Calculations on AuGaO2 (I-4m2) with hybrid DFT (HSE06) yield a calculated band gap of 1.13 eV. With DFT (r2SCAN), we obtain for Co3ZnB2 (P6/mmm) a net moment of 0.00 μB/atom. Calculations on RbYU2O8 (R-3m) with DFT (r2SCAN) yield a net moment of 0.00 μB/atom. With B3LYP, we obtain for Sr13LuCu27PdO28 (P1) a density of 5.43 g/cm³ and an energy above competing phases of 28 meV/atom. Calculations on Cu4NiGa3Te8 (P-4) with DFT (r2SCAN) yield an energy of formation of -0.28 eV/atom. Calculations on a (001)-oriented RbY2Au4 surface (I4/mmm) with DFT (r2SCAN) yield a work function of 1.37 eV. With DFT (r2SCAN), we obtain for a (10-10)-oriented Rh2BiTe surface (P-6m2) (remark: on the Bi side of (10−10), nearest to Rh) a barrier to splitting gaseous H2 in r2SCAN of 0.15 eV. Calculations on Na3CuF6 (Ia-3) with r²SCAN+U yield an energy of formation of -2.48 eV/atom.